First-principles data

- ordered In0.75Al0.25Sb0.25As0.75 (No. 6): HSE06 mean As–neighbor distance (4 nearest neighbors) 2.613 Å, mean Sb–neighbor distance (4 nearest neighbors) 2.754 Å
- KNaCd2BiAs (No. 44): r2SCAN mean As–neighbor distance (4 nearest neighbors) 2.807 Å